Computed values

## GaP, migration of the bromine interstitial, path: the lowest for long-range travel, charge +1
HSE06 results
remark: not checked against measurements
minimum eigenvalue of ΔP$_{ij}$ = P$_{ij}$(saddle) − ⟨P$_{ij}$(ground state)⟩, averaged over orientations, P being the elastic dipole tensor (positive for expansion): -1.4 eV
second-largest eigenvalue of the migration dipole tensor P$_{sad}$ − ⟨P$_{gs}$⟩, ground state averaged over its orientations, positive sign for dilation: 0.6 eV
maximum eigenvalue of the elastic dipole difference P$_{saddle}$ − ⟨P$_{gs}$⟩, with ⟨ ⟩ the average over orientations (positive = expansive): 8.1 eV

## bare Rh(111), Cl atom (bonded to W, and to 2 Rh of the surface; one of 2 alike) of intact adsorbed WCl5, coverage 1.01 per nm²
RPBE ΔSCF on r2SCAN+rVV10 geometries results
remark: its lab check passed, but had no case like this; includes a rearrangement of the slab; may be in another magnetic state; at best metastable, as a reacted form is lower
Cl 2p3/2 core-level binding energy (CLBE, Fermi-level reference, aligned to one measured peak): 198.70 eV

## wurtzite ZnO with Na on 16.7% of the cation sites and In on 16.7% of the cation sites, stress-free, one quasi-random Zn32Na8In8O48 cell
HSE06 results
remark: this method missed its lab check
computed E$_{gap}$ (counting any defect levels): 1.52 eV

## gaseous RuH(iPr-amd)(CO)2, name: dicarbonyl(N,N'-diisopropylacetamidinato)hydridoruthenium
binary-encounter-Bethe (BEB) theory on G0W0 levels//ωB97X-D3(BJ) results
remark: not checked against measurements
total ionization cross section at an incident electron energy of 8 eV: 0.0954 Å²
total ionization cross section at an incident electron energy of 10 eV: 0.805 Å²
total ionization cross section at an incident electron energy of 12 eV: 2.20 Å²
total ionization cross section at an incident electron energy of 15 eV: 5.90 Å²
total ionization cross section at an incident electron energy of 20 eV: 14.5 Å²
total ionization cross section at an incident electron energy of 30 eV: 27.1 Å²

## 2H-MoSe2 (P63/mmc) with S on 6.25% of the Se sites (2.0×10²¹ cm⁻³), bulk layered crystal, periodic array of neutral dopants, at the undoped r2SCAN+rVV10 lattice, no spin-orbit coupling
TASK on r2SCAN+rVV10 geometries results
remark: the same calculation in HSE06 missed its lab check; other states lie between the host-like edges
computed change in the gap between the host-like VBM and CBM on doping: 0.014 eV

## MgAl$_2$O$_4$ in non-crystalline form, one Kr atom
rev-vdW-DF2 on r2SCAN+rVV10 geometries results
remark: not checked against measurements; a learned potential made the glass
insertion energy at the most favorable site (from the gas phase, negative when bound, median across 5 cells): 2.29 eV

## BN (F-43m), Be on B's site next to Mg on B's site, in its lowest form at each charge
HSE06 results
remark: not checked against measurements
variation in defect formation energy with Fermi level at the top of the valence band, charge state -1, isotropic volume change of -1.5%: 475 meV
variation in defect formation energy with Fermi level at the top of the valence band, charge state -1, isotropic volume change of +1.5%: -469 meV
formation energy shift for q = -1 at E$_F$ = E$_V$ under -2% in-plane biaxial strain on (001), energetically preferred orientation: 729 meV
formation energy shift for q = -1 at E$_F$ = E$_V$ under +2% in-plane biaxial strain on (001), energetically preferred orientation: -1246 meV
strain-induced shift in formation energy for the lowest-energy defect orientation, uniaxial stress along [110], -1% strain, q = -1, E$_F$ = E$_{VBM}$: 101 meV
strain-induced shift in formation energy for the lowest-energy defect orientation, uniaxial stress along [110], +1% strain, q = -1, E$_F$ = E$_{VBM}$: -328 meV

## am-In$_2$O$_3$, In atom (bonded to 6 O; 3.68 Å from the defect) at an O vacancy with one H 2.1 Å away (charge -1; as H on metal; the missing O was bonded to 3 In; the metals nearest to the vacant site are In at 1.6 Å, In at 1.8 Å, In at 2.1 Å, In at 3.6 Å and In at 3.8 Å)
r2SCAN results
remark: not checked against measurements; a learned potential made the glass; it may ionize in a larger cell; metals trap two of the electrons, and in HSE06 such forms are almost never as stable as charge +1; without the cell's charged background, about 0.2 eV higher per unit of positive charge; with the core hole its sign may differ
In 1s XPS binding energy shift (initial-state approximation) referenced to the mean of all In sites in the defect-free film: -0.33 eV
In 1s BE shift (initial state only, same atom, defective minus pristine): -0.09 eV

## amorphous In-Ga oxide (In:Ga = 1:1), O atom (neighbours Ga at 1.92 Å (which has 6 O), In at 2.03 Å (4 O), In at 2.20 Å (6 O); 3.03 Å from the defect) at an O vacancy (charge 0; the missing O was bonded to 1 In and 2 Ga; nearest metals In at 1.3 Å, Ga at 1.6 Å, In at 3.5 Å, Ga at 3.5 Å and Ga at 3.5 Å), 1 eV broadening, energy scale calibrated to ZnO's measured peak
r2SCAN with half a core hole results
remark: such values missed their lab check; a learned potential made the glass; includes a lasting rearrangement of the glass
oxygen K-edge photoabsorption onset (defined by σ reaching 0.25 Mb): 530.53 eV
normalized first moment of the O K-edge XAS spectrum over 528–548 eV: 538.64 eV
energy of the 1st of 2 peaks in the oxygen K-edge X-ray absorption spectrum: 534.0 eV
absorption peak position E$_{peak}$ at the O K edge (peak 2 of 2): 540.6 eV

## interstitial H in amorphous In-Ga-Sn-Zn oxide (In:Ga:Sn:Zn = 2:1:1:2), Fermi level at the conduction band minimum, against ½H2
DD-PBE0 results
remark: a learned potential made the glass; not checked against measurements
root-mean-square deviation of the formation energy from its site average, charge +1: 0.23 eV
width (standard deviation) of the distribution of formation energies over sites for charge -1 (hydride centers only at -1): 0.30 eV

## bare TiN(100), Ga atom (bonded to Cl, and to Ti of the surface) of intact adsorbed GaCl3, coverage 0.86 per nm²
r2SCAN ΔSCF on r2SCAN+rVV10 geometries results
remark: its lab check passed, but had no case like this; partly dissociated, with a bond stretched by over 18%; its calibration, in a metal, may not carry over; at best metastable, as a reacted form is lower
Ga 2p3/2 core-level binding energy (CLBE, Fermi-level reference, aligned to one measured peak): 1117.35 eV

## amorphous In-Ga-Zn-O (In:Ga:Zn = 2:1:1), O atom (bonded to 3 In and 1 Ga; 3.24 Å from the defect) at an O vacancy holding one H (charge +1; as H on metal; the missing O was bonded to 3 In and 1 Zn; nearest metals In at 2.0 Å, Zn at 2.0 Å, In at 2.3 Å, In at 2.4 Å and Ga at 3.2 Å)
HSE06 on r2SCAN geometries results
remark: such values missed their lab check; a learned potential made the glass
electric quadrupole coupling constant C_Q of the O-17 nucleus: -1.81 MHz

## GaN, Sc$_\text{Ga}$–N$_\text{i}$ pair, charge +2, Cs symmetry, local vibrational mode: the 3rd highest of 3, in a phonon gap
RPBE at r2SCAN's lattice results
remark: its lab check passed, but had no case like this
vibrational frequency in the harmonic approximation: 389 1/cm

## amorphous In-Ga-Zn-O (In:Ga:Zn = 2:3:1), Ga atom (neighbours O at 1.84, 1.85, 2.06 and 2.09 Å; H at 1.60 Å; nearest metal Zn at 2.98 Å; 1.6 Å from the defect) at an O vacancy holding one H (charge -1; as H on metal; the missing O was bonded to 3 In and 1 Ga; nearest metals Ga at 2.0 Å, In at 2.3 Å, In at 2.3 Å, In at 2.4 Å and Ga at 2.8 Å)
HSE06 ΔSCF on r2SCAN geometries results
remark: not checked against measurements; a learned potential made the glass; it may ionize in a larger cell; metals trap two of the electrons, and in HSE06 such forms are almost never as stable as charge +1; includes a lasting rearrangement of the glass; without the cell's charged background, about 0.2 eV higher per unit of positive charge
Ga 2p XPS binding energy shift vs. the mean over Ga atoms in the defect-free film: -0.49 eV

## GeH$_4$ on Si(100)-(2×1) where every dimer carries one NH$_2$ on one atom and one H on the other, the NH$_2$ always on the same side of the row, coverage 0.85 per nm², intact
r2SCAN+rVV10 results
remark: not checked against measurements
E$_{ads}$ (negative for stable adsorption): -0.19 eV

## formation of [Ce(C$_2$O$_4$)(H$_2$O)$_7$]⁺ and H$_2$O from [Ce(H$_2$O)$_8$]³⁺ and C$_2$O$_4$²⁻ in aqueous solution, ligand, in any protonation state: oxalate
LC-ωPBE-D3(BJ)/SMD//B3LYP-D4 with no outer waters results
remark: the same calculation in ωB97M-V/SMD missed its lab check; the method's mean absolute error on like measurements is 10.4 log units
log K for binding at 25 °C: 13.0

## interstitial O near the interface of amorphous SiO$_2$ on amorphous InGaZnO$_4$ (model 2), 6.3 Å into the amorphous InGaZnO4 from interface 2, bonded to 1 Ga + 1 In + 1 Zn at charge +2, bonded to 1 Ga + 1 In + 1 Zn at charge -2, Fermi level at the VBM of amorphous InGaZnO4, against O2 molecules
HISS results
remark: one site in one model; not checked against measurements
ΔH$_f$ (q = +2): -1.77 eV
ΔH$_f$ (q = +1): -0.54 eV

## t-Hf$_{0.5}$Zr$_{0.5}$O$_2$ (001) slab in vacuum (P42/nmc, 6 cation layers), indexed on a 3.6 × 3.6 × 5.2 Å cell, Hf and Zr in alternate planes, with 2 NH3 taken up on each face per 26 Å² cell
r2SCAN+rVV10 results
remark: not checked against measurements; the bare film is only metastable; it may have no barrier to the lower form; sensitive to the arrangement of H; only metastable
ionisation energy minus that of the adsorbate-free film (taken from the bulk valence band edge, mean of both sides): -3.54 eV

## diffusion of the Si vacancy along the coincidence interface of Si-terminated NiSi2(111) with Ta-terminated WC-type TaN(0001), matched at 7:12 surface cells, rotated by 10.9°, TaN strained by -1% and -1%
PBEsol results
remark: the same calculation in r2SCAN missed its lab check; an idealized interface
migration energy along [$\bar{1}$01]: 1.19 eV
migration energy along [1$\bar{2}$1]: 1.19 eV
lowest-direction migration energy relative to bulk: -0.06 eV
migration barrier in the easiest direction minus the bulk's, plus the segregation energy: -0.02 eV

## atomic nitrogen adsorbed on the clean (111) facet of Au, coverage 0.86 per nm²
r2SCAN+rVV10 results
remark: the real surface's reconstruction is left out
surface deformation energy: 0.23 eV
interaction energy of the strained adsorbate and surface in the distortion/interaction analysis: -2.59 eV
adsorption energy contribution from nonlocal vdW correlation: -0.15 eV
ΔZPVE upon adsorption: 0.08 eV
highest harmonic vibrational frequency of the adsorbate: 438 1/cm

## amorphous InGaZnO$_4$ surface model (OH coverage = 6.9 nm⁻²), band of the bend of OH bonded to Ga and In (the higher in wavenumber of 2 such; one mode per cell) at the reacting site before the step O-H* + O-MoO2Cl* → (O)2MoO2* + HCl (earlier: MoO2Cl2 binds at O-H and loses Cl as HCl), 1.2 nm² cell
PBEsol results
remark: not checked against measurements; one small patch, and a learned potential made the glass; rough, from few k-points
infrared intensity per cell, sum of the two in-plane polarizations: 110 km/mol

## overall deposition reaction RuH$_2$(PF$_3$)$_4$(g) + 4 O$_3$(g) → Ru(s) + 4 POF$_3$(g) + H$_2$(g) + 4 O$_2$(g)
rev-vdW-DF2 results
remark: this method missed its lab check, putting depositions too far uphill
reaction Gibbs energy at 200 °C with all gaseous species at partial pressures of 1 bar: -16.75 eV
reaction Gibbs energy at 300 °C with all gaseous species at partial pressures of 1 bar: -17.27 eV
reaction Gibbs energy at 400 °C with all gaseous species at partial pressures of 1 bar: -17.78 eV

## gas-phase dissociative ionization e⁻ + WCl5(NHtBu) → WCl4(NHtBu) + Cl⁺ + 2 e⁻
ωB97M-V//ωB97X-D3(BJ) results
remark: not checked against measurements
thermochemical threshold at 0 K: 14.75 eV

## amorphous oxide of Ga and Zn in the atomic ratio 5:1, O atom (bonded to 3 Ga; 3.26 Å from the defect) at interstitial H (charge +1; as a hydroxyl; nearest metals Ga at 2.4 Å, Zn at 2.5 Å, Ga at 3.0 Å, Ga at 3.1 Å and Ga at 3.2 Å)
r2SCAN results
remark: such values missed their lab check; a learned potential made the glass
electric quadrupole coupling constant C_Q of the O-17 nucleus: 5.22 MHz
quadrupole asymmetry parameter η: 0.78

## O_N-doped cubic BN (F-43m) at 6.25% N-site occupancy (5.3×10^21 cm^-3), periodic array of neutral dopants, at the undoped r2SCAN lattice, no spin-orbit coupling
TASK on r2SCAN geometries results
remark: not checked against measurements
Ω$_{cell}$ × rms electron–dopant matrix element M$_{kk}$′ for k and k′ 1.74 Å⁻¹ apart at 0.00 eV from the band edge: 83 eV Å³

## CCHCHC(O)CCHCHC(ads) → CCHCHCCCHCHC(ads) + O(ads) on the Pt(111) surface
optB88-vdW//rev-vdW-DF2 results
remark: the same calculation in rev-vdW-DF2 missed its lab check
forward activation barrier from the adsorbed reactant: 1.21 eV

## the aqueous conversion of [Zn(C2H3O2)3(H2O)3]⁻ (octahedral, singlet, ligand bound by 3 carboxyl O) to [Zn(C2H3O2)3]⁻ (octahedral, singlet, ligand bound by 6 carboxyl O), balanced by liquid water; ligand, in any protonation state: acetate
PBE0-D3(BJ)/SMD//B3LYP-D4 with no outer waters results
remark: not checked against measurements
ΔG° at 25 °C: -15.3 kJ mol⁻¹

## RP Ba$_4$Ti$_3$O$_{10}$, stress-free, space group Fmm2, the ideal Ruddlesden-Popper cell's axes a ≤ b
r2SCAN+rVV10 results
remark: not checked against measurements
mean bridging-anion bond angle between neighbouring octahedra: 174.2 deg
maximum absolute deviation of the lattice angles α, β, γ from 90°: 0.1 deg

## monoclinic ZrO$_2$, N$_\text{O}$–Y$_\text{Zr}$ pair, charge +3, at a 3-fold site of O, C1 symmetry, local vibrational mode: the highest of 2
HSE06 at r2SCAN's lattice results
remark: its lab check passed, but had no case like this
vibrational frequency in the harmonic approximation: 1195 1/cm

## amorphous In-Ga-Zn-O (In:Ga:Zn = 1:2:1), O atom (bonded to 1 In, 2 Ga and 1 Zn at 1.88 to 2.22 Å), defect-free, quenched sample 8
LAK on r2SCAN geometries results
remark: such values missed their lab check; a learned potential made the glass
electric quadrupole coupling constant C_Q of the O-17 nucleus: 2.16 MHz

## α-cristobalite SiO2(101) with 4.9 single silanols per nm², band of the O-H stretch of hydrogen-bonded OH bonded to Hf and Si (one mode per cell) at the reacting site after the step O-H* + HfI4 → O-HfI3* + HI, 1.6 nm² cell
HSE06-D3(BJ) results
remark: the product may have lower forms
mean bond length ⟨r⟩ of the stretching bonds: 0.974 Å

## clean (110)-oriented In$_{0.5}$Ga$_{0.5}$As surface, surface Ga atom (bonded to 2 As, and to O of the adsorbate; 0.8 Å below the adsorbate-free surface's top heavy atom) beside adsorbed atomic O, coverage 0.69 per nm²
HSE06 ΔSCF on r2SCAN+rVV10 geometries results
remark: its lab check passed, but had no case like this; the alloy is an ordered stand-in; its calibration, in a metal, may not carry over; a bond of the surface opens
BE(Ga 2p3/2) relative to E$_{vac}$ of the surface prior to adsorption (single-line experimental calibration): 1122.12 eV